compound  system  method  remark  result
Si(100) 2×1 with both atoms of every dimer bearing one H  etch step Cl2(g) → Cl (on a further Si) + Cl (on the site's own Si and its neighbour Si), with the surface's Si-Si parted (the first reaction of Cl2 near the Si-H end group's bond of (*Si)2(*SiH)SiH), A = 1.18 nm² per surface cell  r2SCAN+rVV10  this method missed its lab check on barriers; another bond may react more easily  activation barrier (from the adsorbed state) 0.35 eV; transition-state energy (relative to the separated reactants) 0.09 eV; reverse barrier 1.71 eV; overall barrier (largest rise from any state to a later one) 0.35 eV
clean (100) surface of TiN  reaction CF3C2H4SH → C3H4F3S* + H* (by S-H scission, on the surface's metal atoms), slab cell with a surface area of 1.16 nm²  r2SCAN+rVV10  this method missed its lab check on barriers; a structure isn't fully relaxed  activation barrier (from the adsorbed state) 0.56 eV; transition-state energy (relative to the separated reactants) -0.43 eV
β-phase Si₃N₄ (0001) surface functionalized with NH₂ at 6.0 groups/nm² and NH at 6.0 groups/nm²  etch step (*N)2(*NH)Si(SH) + H2O(g) → (*N)2(*NH)Si(OH) + H2S(g) (H2O replacing SH), 1.50 nm² slab model  rev-vdW-DF2//r2SCAN+rVV10  r2SCAN+rVV10 missed its lab check on barriers; a higher saddle may lie on the way  activation barrier (from the adsorbed state) 1.71 eV; transition-state energy (relative to the separated reactants) 1.32 eV; reverse barrier (from the adsorbed products) 2.25 eV
methyl-functionalized amorphous SiO₂ (model of SiOCH) with 2.8 Si-CH₃/nm² and 1.4 OH/nm²  reaction PhPO3H2 → C6H6O3P* + H* (by O-H scission, opening one of the surface's Si-O bonds; PhPO3H2 = phenylphosphonic acid), slab cell with a surface area of 1.45 nm²  rev-vdW-DF2//r2SCAN+rVV10  r2SCAN+rVV10 missed its lab check on barriers; a lower path may exist; one patch of a glass that a learned potential made; the slab may have a lower form  activation barrier (from the adsorbed state) 1.67 eV; transition-state energy (relative to the separated reactants) 0.35 eV
clean InP(111)A-(2×2) surface  reaction Zn(C2H5)2(g) → ZnC2H5* + C2H5* (dissociative adsorption; ZnC2H5 goes to the P atom and C2H5 to the In atom) at two bonded surface atoms (bare In and bare P), lateral cell area of 1.80 nm²  r2SCAN+rVV10  this method missed its lab check on barriers  activation barrier (from the adsorbed state) 0.10 eV; transition-state energy (relative to the separated reactants) -0.67 eV; reverse barrier 1.51 eV; overall barrier (largest rise from any state to a later one) 0.10 eV
hydrogen-covered germanium (001) 2×1 surface  reaction SiH2Cl2(g) + H* → SiH2Cl* + HCl(g) (exchange with a surface group; the two bonds swap partners) at a surface Ge atom, lateral cell area of 2.56 nm²  RPBE//r2SCAN+rVV10  not checked against measurements  activation barrier (from the adsorbed state) 1.83 eV; transition-state energy (relative to the separated reactants) 2.10 eV; reverse barrier (from the adsorbed products) 1.14 eV; overall barrier (largest rise from any state to a later one, desorption included) 2.10 eV
adsorbate-free RuAl(110)  etch step CCl4(g) → CCl3 (on 1 Ru) + Cl (on 1 Ru), where the CCl3 is held only through its Cl, with no bond from its C to the surface (CCl4 breaking its C-Cl bond), A = 1.00 nm² per surface cell  rev-vdW-DF2//r2SCAN+rVV10  not checked against measurements; its electronic state is in doubt; r2SCAN+rVV10's magnetism here may be an artefact  activation barrier (from the adsorbed state) 0.15 eV; transition-state energy (relative to the separated reactants) -1.12 eV; overall barrier (largest rise from any state to a later one) 0.25 eV
bare Mo(110)  reaction C4H10N* → C4H8 + NH2* at a full inhibitor layer of butylamine (bound by BuNH2 → C4H10N* + ½ H2; 5.9 per nm²), 1.54 nm² cell  rev-vdW-DF2//r2SCAN+rVV10  r2SCAN+rVV10 missed its lab check on layers' densities and losses; a lower path may exist  activation barrier 1.55 eV
otherwise clean Si(001)-2×1, with its top three layers of Ge  reaction Cl* + H* → HCl(g) (recombinative desorption) at the two atoms of one dimer (Ge-Cl and Ge-H), 2.36 nm² cell  RPBE//r2SCAN+rVV10  r2SCAN+rVV10 missed its lab check on barriers  activation barrier 1.63 eV; reverse barrier (from the adsorbed products) 0.12 eV
a-Al₂O₃ with an OH site density of 7.2 sites/nm²  reaction tBuCOOH → O2CtBu* + H* (by O-H scission; tBuCOOH = pivalic acid), slab cell with a surface area of 1.11 nm²  HSE06-D3(BJ)//r2SCAN+rVV10  r2SCAN+rVV10 missed its lab check on barriers; includes a surface proton's move; one patch of a glass that a learned potential made; the slab has a lower form  activation barrier (from the adsorbed state) 0.40 eV
bare Pt(111) surface  reaction Mo(NtBu)2(NMe2)2 → Mo(NtBu)2(NMe2)* + NMe2* (Mo(NtBu)2(NMe2)2 = bis(tert-butylimido)bis(dimethylamido)molybdenum), slab cell with a surface area of 1.07 nm²  optB88-vdW//r2SCAN+rVV10  r2SCAN+rVV10 missed its lab check on barriers; its electronic state is in doubt; the saddle may be that of another motion  activation barrier (from the adsorbed state) 0.36 eV; transition-state energy (relative to the separated reactants) -2.76 eV
H-covered 4H-SiC(0001)  reaction NH3(g) + H* → NH2* + H2(g) (exchange with a surface group; the two bonds swap partners) at a surface Si atom, 0.98 nm² cell  r2SCAN+rVV10  not checked against measurements  activation barrier (from the adsorbed state) 1.40 eV; transition-state energy (relative to the separated reactants) 1.30 eV; reverse barrier (from the adsorbed products) 1.87 eV; overall barrier (largest rise from any state to a later one, desorption included) 1.40 eV
W(110) with 3.5 F/nm² on the terrace  etch step *WO + *F → WOF(g) (the W is an adatom, and takes F from the terrace), A = 1.13 nm² per surface cell  rev-vdW-DF2//r2SCAN+rVV10  not checked against measurements; a higher saddle may lie on the way; the saddle may be that of another motion  activation barrier 0.38 eV; reverse barrier (from the adsorbed products) 1.17 eV
amorphous SiBCN with 8% H (modelled as Si28B24N54C8H10)  reaction Si-N + HF → Si-F + H-N of one molecule with one Si-N bond, at the bond with the lowest transition state found  PBE0-D3(BJ) on r2SCAN+rVV10 geometries  barely checked against measurements; the glass is a bond-switching model; this glass's gap and easiest reactions may be those of defects; probably about 0.2 eV too low, to judge by coupled cluster on molecules; the molecule may have easier ways to react; the attacked bond doesn't fully break  activation barrier (from the molecule's lowest state beside the bond) 0.21 eV
bare Co(0001) surface  reaction SiMe3* → SiMe2* + Me* (further dissociation; following SiMe3(NMe2) → SiMe3* + NMe2*; the grafted Si is bonded to three Co of the surface), lateral cell area of 0.84 nm²  RPBE//r2SCAN+rVV10  not checked against measurements  activation barrier 0.56 eV; reverse barrier 0.22 eV
diamond(111), with one H on each top C atom  reaction C-H* + SiMe3(NMe2) → C-SiMe3* + HNMe2 (ligand exchange on a hydrogen-ended surface), lateral cell area of 0.88 nm²  HSE06-D3(BJ)//r2SCAN+rVV10  not checked against measurements; a structure isn't fully relaxed  activation barrier (from the adsorbed state) 4.22 eV; transition-state energy (relative to the separated reactants) 3.69 eV; reverse barrier (from the adsorbed products) 2.74 eV; overall barrier (largest rise from any state to a later one, desorption included) 4.22 eV
O-precovered Ru(0001) (0.25 ML, hcp hollows, 2×2 overlayer)  reaction SiMe3(NMe2) → SiMe3* + NMe2* (dissociative adsorption), lateral cell area of 1.01 nm²  rev-vdW-DF2//r2SCAN+rVV10  r2SCAN+rVV10 missed its lab check on barriers; a higher saddle may lie on the way  activation barrier (from the adsorbed state) 0.77 eV; transition-state energy (relative to the separated reactants) -0.25 eV; reverse barrier 1.18 eV; overall barrier (largest rise from any state to a later one) 0.77 eV